Calculated properties

Lu(OH)Br2 (P21/m) | r2SCAN+D4 | theoretical band gap 4.68 eV
Co3Sn2Zn (P6/mmm) | r²SCAN | theoretical band gap 0.00 eV
DyErLi2Se4 (R-3m) | r2SCAN+rVV10 (remark: 4f levels left out) | theoretical band gap 1.91 eV
BrCl3Cs2Zn (P21/m) | HSEsol | theoretical band gap 5.75 eV
O8S2Th (I-4m2) | HSE06 | theoretical band gap 7.07 eV
LiAgS (P4/nmm) | r²SCAN | theoretical band gap 1.31 eV
BaK2P6 (P6/mmm) | r2SCAN+rVV10 | theoretical band gap 1.20 eV
Li2Zn(CO3)2 (R-3) | r2SCAN+rVV10 | theoretical band gap 4.35 eV
GeLi2O4Sr (I-42m) | HSE06 | theoretical band gap 6.08 eV
B4ReV2W (Imm2) | PBE | theoretical band gap 0.00 eV
As4Ge3Tc3 (Im-3m) | r2SCAN+rVV10 | theoretical band gap 0.00 eV
Ca2GeICl4 (P-3m1) | HSE06 | theoretical band gap 0.29 eV